Simulation summary

TiRuO4 (Cmmm), (010) surface, 6.7 Å film by revPBE (remark: doubtful: it includes the strain energy of another functional's geometry) => surface formation energy 0.37 J m-2